Calculated properties

With HSE06, we obtain for a sheet of lead chloride PbCl2 a computed Eg (direct) of 4.731 eV.
With LDA, we obtain for the iron cobalt boride Fe5Co3B4 (space group Cm) (biaxial ε∥ = -1.6%, (010) plane) a spin polarisation near the Fermi level of -14.92 %, a largest atomic spin magnetic moment of 1.572 μ_B, a strain energy of 7.276 meV atom⁻¹ and a mean in-plane normal stress in the tension-positive convention of -8.576 GPa.
Calculations on the indium gallium arsenide In2Ga3As5 (space group C2) with PBEsol yield a V/N of 24.7 Å3/atom.
Calculations on the thorium manganese silicide ThMn2Si2 (space group I4/mmm) with PBEsol (remark: not the ground state) yield an E_f of -0.64 eV per atom.
With PBE+D3(BJ), we obtain for the lithium copper bromide LiCuBr2 (space group P-4m2) (biaxial ε∥ = -0.75%, (001) plane) a frequency of the lowest Γ-point optical mode (negative values denote imaginary frequencies) of 78.36 cm-1, a mean electronic dielectric constant ε∞ of 4.060 and a n∞ (orientational average) of 2.015.
Calculations on the hafnium titanium selenide HfTiSe4 (space group Cmmm) with PBEsol yield a density of states N(E) averaged over approximately EF ± 0.2 eV of 0.150 states/eV per atom.
Calculations on Hf5C4N (space group R-3m) (+3.6% biaxial strain in the (0001) plane) with r2SCAN yield a V/N of 12.9 Å3/atom.
Calculations on the chromium telluride Cr3Te (space group Fm-3m) with PET-OMat-S (machine-learned potential) yield a frequency of the lowest Γ-point optical mode (negative values denote imaginary frequencies) of 147.8 cm-1.
With PBE, we obtain for the chromium boride Cr5B3 (space group I4/mcm) (-3.6% [001] uniaxial strain) a ⟨ε⊥⟩ of 0.912 %.
Calculations on 3C-SiC (space group F-43m) with PBE+D3(BJ) (remark: doubtful: it includes the strain energy of another functional's geometry) yield an E_f of -0.30 eV per atom. Experimentally, it has a formation enthalpy of -65.3 kJ/mol, or -0.338 eV/atom (cubic, beta, 298.15 K).
With PBEsol+U, we obtain for O3-KCrS2 (ferromagnetic) a magnetic moment of 0.75 μ_B/atom.
With r2SCAN+D3(BJ), we obtain for W2Re2SSe7 (space group Pm) a density of states N(E) averaged over approximately EF ± 0.4 eV of 0.363 states/eV per atom.
Calculations on Rb2SeBr6 (space group Fm-3m) with LDA yield a computed band gap Eg of 1.49 eV.
With HSE06, we obtain for Ga2AlN2As (space group P3m1) a computed band gap Eg of 0.00 eV.
Calculations on CaGa2As2 (space group R-3m) with r2SCAN yield a V/N of 23.1 Å3/atom.
With PET-OMat-S (machine-learned potential), we obtain for the vanadium titanium silicide VTiSi4 (space group F222) a frequency of the lowest Γ-point optical mode (negative values denote imaginary frequencies) of 190.8 cm-1.